Simulation summary

pristine NiAl(110) against an amorphous SiO2 surface carrying 4.1 OH groups per nm², initial uptake of MoCl5 after the inhibitor aniline (100 Pa; a layer with a one-molecule gap in each cell wherever it stays), precursor at 10 Pa by transition-state theory on rev-vdW-DF2//r2SCAN+rVV10 (no better than guessing on published processes) (remark: this method missed its lab check on sticking probabilities; first steps on ideal surfaces, not a film's selectivity; one patch of a glass that a learned potential made; the slab has a lower form; this approach missed its lab check on selectivity) → decades of uptake selectivity, NiAl(110) over SiO2, at 250 °C 2.0, decades of uptake selectivity, NiAl(110) over SiO2, at 400 °C 2.5, decades of uptake selectivity, NiAl(110) over SiO2, at 550 °C 2.8